First-principles data

formula  symmetry  theory  heat of formation [eV atom⁻¹]
K$_{5}$H$_{4}$F  Immm  r2SCAN+rVV10  -0.83